Simulation summary

Fe2Pt3Ni3 (P4mm, #99), biaxial ε_∥ = +0.75%, (001) plane; MACE-MPA-0 (machine-learned potential); E_strained − E_unstrained 1.261 meV per atom; ⟨σ_∥⟩ (tension positive) 1.996 GPa
Sc3InN4 (Cmmm), -2.4% biaxial strain in the (001) plane; LDA; cell volume per atom 10.9 A^3/atom